DFT results

r2SCAN predicts that La₃MgO (lanthanum magnesium oxide) (space group Pm-3m, cubic) has a resistivity temperature coefficient α at 300 K of 0.35 % per K, an electrical resistivity at 77 K of 5.0 μΩ·cm, a 8 nm wire resistivity at 300 K along the best of three axes of 35 μΩ·cm, a current-weighted average electron MFP ⟨ℓ⟩ at 300 K of 5.4 nm, a Drude scattering time τ at 300 K of 9.8 fs and an electronic thermal conductivity LσT at 300 K (Wiedemann–Franz) of 28 W/(m K).
PBEsol + SOC predicts that Hf₂ZrC₂ (hafnium zirconium carbide) (space group R-3m, rhombohedral) has a resistivity temperature coefficient α at 300 K of 0.43 % per K, an electrical resistivity at 77 K of 2.6 μΩ·cm, a 8 nm wire resistivity at 300 K along the best of three axes of 34 μΩ·cm, a current-weighted average electron MFP ⟨ℓ⟩ at 300 K of 9.9 nm, a Drude scattering time τ at 300 K of 21 fs and an electronic thermal conductivity LσT at 300 K (Wiedemann–Franz) of 35 W/(m K).
PBEsol + SOC predicts that Pt₅SnP (platinum tin phosphide) (space group P4/mmm, tetragonal) has a resistivity temperature coefficient α at 300 K of 0.35 % per K, an electrical resistivity at 77 K of 8.1 μΩ·cm, a 8 nm wire resistivity at 300 K along the best of three axes of 44 μΩ·cm, a current-weighted average electron MFP ⟨ℓ⟩ at 300 K of 4.9 nm, a Drude scattering time τ at 300 K of 8.6 fs and an electronic thermal conductivity LσT at 300 K (Wiedemann–Franz) of 19 W/(m K).
r2SCAN predicts that MgPdBi intermetallic (space group F-43m, cubic) has a resistivity temperature coefficient α at 300 K of 0.35 % per K, an electrical resistivity at 77 K of 2.1 μΩ·cm, a 8 nm wire resistivity at 300 K along the best of three axes of 25 μΩ·cm, a current-weighted average electron MFP ⟨ℓ⟩ at 300 K of 12 nm, a Drude scattering time τ at 300 K of 12 fs and an electronic thermal conductivity LσT at 300 K (Wiedemann–Franz) of 66 W/(m K).